First-principles data

SrHfCoAs2 (I-4m2, no. 119) by DFT-r2SCAN => softest optical mode frequency at q = 0 (negative if unstable) 81.78 1/cm
ordered Zr0.5Ti1.5CS (P3m1, no. 156) by DFT-PBEsol => bulk resistivity at room temperature 15 μΩ·cm
ordered In0.25Al0.75As (P-43m, no. 215) by GFN1-xTB (tight binding) => mean atomic volume 23 Å³/atom
CsK2AsO4 (I-42m), at 5 GPa by DFT-r2SCAN (remark: without LO-TO splitting) => highest optical phonon frequency at Γ 819 1/cm
LiRuF6 (P312, no. 149), under biaxial strain of +1% in the (11-20) plane by DFT-PBEsol => net magnetization 0.4 μB per atom
HgMg5S3Se3 (P3m1) by DFT-PBEsol (remark: doubtful) => average high-frequency dielectric constant 5.260, static refractive index n(0) averaged over directions 2.293
Y3Sc2In2N7 (R-3m, no. 166) by DFT-r2SCAN => mean atomic volume 13 Å³/atom
In2Al2NP3 (Pmm2, no. 25), -3% strain applied along the [010] axis by HISS => theoretical band-gap energy 1.2 eV
CaYRh2 (Cmmm, no. 65) by DFT-PBEsol => electronic DOS in a window of about ±0.4 eV centered on the Fermi energy 0.408 states/eV per atom
TaRuIrAl (Pmmm, no. 47) by HSEsol => softest optical mode frequency at q = 0 (negative if unstable) 103.6 1/cm
PtPdIn (C2/m, no. 12) by DFT-PBEsol => theoretical band-gap energy 0.0 eV
TaVPt2 (Fmmm, no. 69) by DFT-HSE06 => mean atomic volume 15 Å³/atom